Calculated properties

When gaseous Al(iBu)2⁻ (anion of: diisobutylaluminium) is calculated with ωB97M-V//ωB97X-D3(BJ), the ground-state spin multiplicity is 1. When a Ga atom (bonded to 4 O at 1.83 to 1.90 Å; 2.4 Å from the defect's centre; 6.0 Å into the amorphous InGaZnO4 from the interface) at an O vacancy with added H (charge +3; 6.3 Å into the amorphous InGaZnO4 from the interface) in a stack of amorphous SiO2/amorphous InGaZnO4 heterostructure is calculated with HSE06 (remark: one small model of the interface; includes a wider rearrangement of the stack; atoms move off their sites; the passivant doesn't stay bonded at the defect), the intrinsic-atomic-orbital (IAO) charge of Ga (ground state) is 1.04 e. When the reaction N-H* + Hf(OtBu)4 → N-Hf(OtBu)3* + tBuOH (Hf(OtBu)4 = tetrakis(tert-butoxo)hafnium) on β-Si3N4(0001) surface with OH and NH densities of 6.0 and 6.0 nm⁻², respectively (cell footprint 1.50 nm²) is calculated with r2SCAN+rVV10 (remark: this method missed its lab check on barriers; a higher saddle may lie on the way; the slab has a lower form), the activation barrier (from the adsorbed state) is 1.65 eV and the transition-state energy (relative to the separated reactants) is 0.57 eV. When the reaction HfCl4 → HfCl3* + Cl* on hydroxylated m-ZrO2(-111), bridging OH coverage 4.5 nm⁻² (1.33 nm² surface unit cell, gas-phase pressure of 10 Pa) is calculated with transition-state theory on ωB97M-V//r2SCAN+rVV10 (remark: r2SCAN+rVV10 missed its lab check on sticking probabilities; an unconfirmed saddle; includes a rearrangement of the surface; the saddle may be that of another motion; with estimated vibrations), the log10 of the rate constant of the reaction from the adsorbed state in s⁻¹ (250 °C) is -0.8. When the perovskite polymorph of PbTiO3 (single-domain P4mm phase at 0 K, strain fixed at the stress-free geometry, pseudocubic a ≤ b ≤ c) is calculated with LDA (remark: the same calculation in r2SCAN+rVV10 missed its lab check; functionals give different forms of the perovskite cell; the cell is polar, so this may be a frozen ferroelectric's response), the permittivity between fields of ±1 MV/cm (along b) is 165, the polarization induced by 1 MV/cm (along b) is 14.53 μC/cm² and the energy density stored at 1 MV/cm (along b) is 7.08 J/cm³. When solid Ti(C11H19NSi)Cl2 (C11H19NSi has SMILES CC(C)(C)[N-][Si](C)(C)c1ccc[cH-]1) (molecular crystal, space group P-1, 2 formula units per primitive cell, an ordered model of a disordered crystal) is calculated with rev-vdW-DF2 (remark: this method missed its lab check on differences between like compounds; this functional's sublimation energies depend on the pseudopotentials), the static sublimation energy (no vibrations) is 109.1 kJ/mol, the sublimation enthalpy at 298 K (estimated as the static energy minus 2RT) is 104.1 kJ/mol, the energy to separate the crystal into unrelaxed molecules is 112.5 kJ/mol and the energy change of a free molecule on relaxing from its shape in the crystal is -3.4 kJ/mol. When Si replacing Cu at the peak of the γ-surface path for a 1/2[1-10] displacement on (110) in Cu in No. 225 is calculated with r2SCAN (remark: not checked against measurements), the segregation energy (on the site nearest the fault plane, negative if bound) is -0.215 eV. We ran r2SCAN+rVV10//rev-vdW-DF2 on the reaction (CH3)3CNH* → (CH3)3CN* + H* on Mo/Si-terminated tetragonal MoSi2(110) (remark: the same calculation in rev-vdW-DF2 missed its lab check) and found that its activation barrier from the adsorbed reactant is 0.69 eV.